{"compound": "calcium hexafluorotitanate (CaTiF6)", "space_group": "C2/m, monoclinic", "system": "(100) slab, 12.3 Å film", "method": "HISS", "electron affinity [eV]": 3.9}
{"compound": "K3H2Cl", "space_group": "P-3m1, trigonal", "method": "HISS", "volume [Å³ per atom]": 26}
{"compound": "Pb2MgS2Se(11-20) surface", "space_group": "P3m1, trigonal", "system": "10.1 Å film", "method": "r²SCAN", "electron affinity [eV]": 3.6}
{"compound": "magnesium zinc oxide (MgZn4O5)", "space_group": "Immm, orthorhombic", "method": "GGA-PBEsol", "remark": "without LO-TO splitting", "highest zone-center phonon [cm⁻¹]": 525}
{"compound": "Ba-Ga compound BaGa5", "system": "(10-10) slab, about 8 Å thick", "method": "WC", "remark": "doubtful", "density of states within about 0.2 eV of the Fermi level [states/eV per atom]": 0.297}
{"compound": "uranium iron arsenide (UFeAs2)", "space_group": "P4/nmm, tetragonal", "system": "(100) slab, 3.9 Å film", "method": "GGA-PBEsol", "remark": "doubtful", "work function [eV]": 4.5}
{"compound": "La2Pd3Zn6", "space_group": "P-62m", "system": "(10-10) surface, 19.8 Å film", "method": "GGA-PBEsol", "work function [eV]": 3.7}
{"compound": "WTaS3Te", "space_group": "Cm, monoclinic", "system": "2D slab, 1 layer", "method": "optB88-vdW", "cleavage energy [J/m²]": 0.5}
{"compound": "SnPb4Se2Te3", "space_group": "C2/m, monoclinic", "system": "Bi_Te defect (site 2 of 2), 1 in 9", "method": "LDA", "remark": "doubtful: the cells may differ in a second way, such as a distortion that only some of them made, so their differences needn't come from the stated change", "calculated widest gap near the Fermi level [eV]": 0.250}
{"compound": "InCdRbI4Br2", "space_group": "C2, monoclinic", "method": "WC", "remark": "doubtful: it includes the strain energy of another functional's geometry", "formation energy [eV per atom]": -1.0}
{"compound": "Ga3In5Te4Se4", "space_group": "Cm, monoclinic", "system": "2D slab, 2 layers", "method": "HSE12s", "electron effective mass [electron masses]": 0.29}
{"compound": "ZrCu2SSeTe(001) surface", "space_group": "C2/m, monoclinic", "system": "14.0 Å film", "method": "HSEsol", "ionization energy [eV]": 4.7}
{"compound": "Pt-Ag compound Pt7Ag2", "space_group": "P-31m, trigonal", "system": "(0001) slab, 6.9 Å film", "method": "r²SCAN", "remark": "doubtful", "density of states within about 0.2 eV of the Fermi level [states/eV per atom]": 1.330}
{"compound": "GaAlNAs", "space_group": "P2221", "system": "(110) surface, 7.1 Å film", "method": "GGA-PBEsol", "ionization energy [eV]": 5.0}
{"compound": "Al3InAsSb3", "space_group": "P1, triclinic", "system": "As_Al× defect (site 1 of 3), 32-atom cell", "method": "r2SCANh", "calculated widest gap near the Fermi level [eV]": 0.733, "calculated gap between filled and empty levels [eV]": 0.733}
{"compound": "2Ha-tantalum diselenide", "system": "Ga_Ta defect, 1 in 8", "method": "r2SCAN+rVV10", "substitution energy [eV]": 3.0}